Computed values

According to HSE06+D3(BJ), HfVBr6 (space group P-31m) has an enthalpy of formation of -1.70 eV atom⁻¹.
At the SG4 level, MoO3 (space group P63) shows a theoretical VBM–CBM gap of 2.15 eV. Experimentally, MoO3 (Pnma) has a band gap of 2.9 eV (crystalline).
At the HISS+SOC level, NbRuZn2 (space group P4/mmm) shows a theoretical VBM–CBM gap of 0.00 eV.
According to DFT-HSE06, NaIn₂ClBr₂ (space group I4/mmm) has a V/N of 34.3 Å3/atom.